DFT results

pristine Pd(111), surface Pd atom (bonded to 9 Pd, and to Cl of the adsorbate; level with the adsorbate-free surface's top heavy atom; one of 6 alike) beside reacted Cl2 (split into 2 × Cl (on Pd)), coverage = 0.95/nm2 | PBEsol ΔSCF on r2SCAN+rVV10 geometries (remark: other products may be lower) | core-level Pd 3d5/2 binding energy (from the Fermi level, calibrated to one measured line): 335.01 eV | core-level Pd 3d5/2 binding-energy shift (relative to the substrate's own line): -0.08 eV